Simulation summary

With HSE06@PBE, we obtain for cubic double perovskite MgSr2TeO6 [Fm-3m] a theoretical minimum direct band gap of 3.926 eV.